Calculated properties

Cl adatom on clean Mo(110), coverage 0.89 per nm² / rev-vdW-DF2 / shortest Cl_ads–Mo_surf bond distance 2.49 Å